Calculated properties

Calculations on an I atom (bonded to Ti) of intact adsorbed TiI4 on hydroxylated monoclinic HfO2(-111), with 2.3 terminal OH and 2.3 bridging OH per nm² (coverage 0.76 per nm²) with r2SCAN on r2SCAN+rVV10 geometries (remark: a bond of the surface opens) yield a Q_Bader of I (ground state) of -0.51 e, a Q_Bader of I (final state, incl. core-hole charge) of 0.10 e and a Bader electron gain ΔN of the adsorbate in response to core ionization (overestimates the transferred charge) of 0.22.